DFT results

1. In7P3As3Sb in R3m: PBEsol arithmetic mean of the Voigt and Reuss shear moduli 26.31 GPa, E_VRH 68.39 GPa, elastic stiffness constant C11 96.84 GPa, elastic stiffness constant C12 40.32 GPa, elastic stiffness constant C13 33.15 GPa, elastic stiffness constant C33 106.0 GPa
2. Ag2CdSnBr6 in R3: PET-MAD-S 1.6 (machine-learned potential) arithmetic mean of the Voigt and Reuss shear moduli 6.63 GPa, E_VRH 18.68 GPa, elastic stiffness constant C11 44.06 GPa, elastic stiffness constant C12 29.33 GPa, elastic stiffness constant C13 30.38 GPa, elastic stiffness constant C33 41.55 GPa
3. MoFe4 in I4/m: EAM (force field) arithmetic mean of the Voigt and Reuss shear moduli 83.23 GPa, E_VRH 217.0 GPa, elastic stiffness constant C11 289.9 GPa, elastic stiffness constant C12 108.9 GPa, elastic stiffness constant C13 150.3 GPa, elastic stiffness constant C33 259.9 GPa
4. Mo2Co in I4/mcm, No. 140: EAM (force field) arithmetic mean of the Voigt and Reuss shear moduli 126.9 GPa, E_VRH 326.1 GPa, elastic stiffness constant C11 415.5 GPa, elastic stiffness constant C12 192.5 GPa, elastic stiffness constant C13 169.6 GPa, elastic stiffness constant C33 380.1 GPa
5. BaSrZn2O4 in Pmn2_1, No. 31: SevenNet-0+D3(BJ) (machine-learned potential) arithmetic mean of the Voigt and Reuss shear moduli 42.27 GPa, E_VRH 110.6 GPa, highest zone-center phonon frequency of the computed cell 627.6 cm⁻¹, formation energy referenced to the Pnma phases of SrZnO2 and BaZnO2 14.12 meV/atom, Poisson's ratio (Voigt–Reuss–Hill average) 0.308, polycrystalline longitudinal sound velocity 5.098 km/s
6. LaRhAl5 in P4/mmm, No. 123: PET-OMAD-S (machine-learned potential) arithmetic mean of the Voigt and Reuss shear moduli 57.58 GPa, E_VRH 142.0 GPa, elastic stiffness constant C11 166.5 GPa, elastic stiffness constant C12 43.24 GPa, elastic stiffness constant C13 49.45 GPa, elastic stiffness constant C33 180.9 GPa
7. Hg5S4Te in I-4, No. 82: Stillinger-Weber (force field) arithmetic mean of the Voigt and Reuss shear moduli 21.58 GPa, E_VRH 58.03 GPa, elastic stiffness constant C11 87.41 GPa, elastic stiffness constant C12 47.77 GPa, elastic stiffness constant C13 51.51 GPa, elastic stiffness constant C33 83.82 GPa
8. KNa2Au3As2 in R-3m, No. 166: SG4 arithmetic mean of the Voigt and Reuss shear moduli 15.50 GPa, E_VRH 40.33 GPa, elastic stiffness constant C11 53.26 GPa, elastic stiffness constant C12 24.57 GPa, elastic stiffness constant C13 21.82 GPa, elastic stiffness constant C33 60.75 GPa
9. NaK2I3 in I4/mmm: PET-MAD-S 1.6 (machine-learned potential) arithmetic mean of the Voigt and Reuss shear moduli 8.03 GPa, E_VRH 20.14 GPa, elastic stiffness constant C11 23.22 GPa, elastic stiffness constant C12 12.58 GPa, elastic stiffness constant C13 4.35 GPa, elastic stiffness constant C33 34.05 GPa
10. BaSc2HfO6 in R3: PBEsol arithmetic mean of the Voigt and Reuss shear moduli 68.07 GPa, E_VRH 176.9 GPa, elastic stiffness constant C11 272.4 GPa, elastic stiffness constant C12 115.0 GPa, elastic stiffness constant C13 87.86 GPa, elastic stiffness constant C33 213.2 GPa
11. RbNa4AuP2 in R-3m, No. 166: PET-MAD-S 1.6+D3(BJ) (machine-learned potential) arithmetic mean of the Voigt and Reuss shear moduli 13.42 GPa, E_VRH 33.68 GPa, elastic stiffness constant C11 60.51 GPa, elastic stiffness constant C12 21.24 GPa, elastic stiffness constant C13 6.03 GPa, elastic stiffness constant C33 33.25 GPa
12. Ga2SSeTe in Cm, No. 8: PET-OMat-S+D3(BJ) (machine-learned potential) arithmetic mean of the Voigt and Reuss shear moduli 18.04 GPa, E_VRH 45.40 GPa, Poisson's ratio (Voigt–Reuss–Hill average) 0.258, polycrystalline longitudinal sound velocity 3.366 km/s, transverse wave speed cT in a polycrystalline solid 1.921 km/s, elastic-constant Debye temperature TD 215.4 K
13. Ta4W2Mo3 in P-3m1, No. 164: EAM (force field) arithmetic mean of the Voigt and Reuss shear moduli 99.78 GPa, E_VRH 261.8 GPa, elastic stiffness constant C11 372.8 GPa, elastic stiffness constant C12 168.4 GPa, elastic stiffness constant C13 158.3 GPa, elastic stiffness constant C33 375.0 GPa
14. Pt6ZnGa in Cmmm, No. 65: PET-OMat-S (machine-learned potential) arithmetic mean of the Voigt and Reuss shear moduli 23.58 GPa, E_VRH 68.09 GPa, highest zone-center phonon frequency of the computed cell 184.2 cm⁻¹, Poisson's ratio (Voigt–Reuss–Hill average) 0.444, polycrystalline longitudinal sound velocity 3.639 km/s, transverse wave speed cT in a polycrystalline solid 1.156 km/s
15. InGa2Al2Sb5 in I-4m2, No. 119: PET-MAD-S 1.6 (machine-learned potential) arithmetic mean of the Voigt and Reuss shear moduli 25.38 GPa, E_VRH 64.72 GPa, elastic stiffness constant C11 86.58 GPa, elastic stiffness constant C12 20.06 GPa, elastic stiffness constant C13 36.81 GPa, elastic stiffness constant C33 70.73 GPa
16. Ti5Nb3 in P4/mmm: PET-OMAD-S (machine-learned potential) arithmetic mean of the Voigt and Reuss shear moduli 14.13 GPa, E_VRH 40.69 GPa, elastic stiffness constant C11 131.1 GPa, elastic stiffness constant C12 97.91 GPa, elastic stiffness constant C13 105.5 GPa, elastic stiffness constant C33 149.0 GPa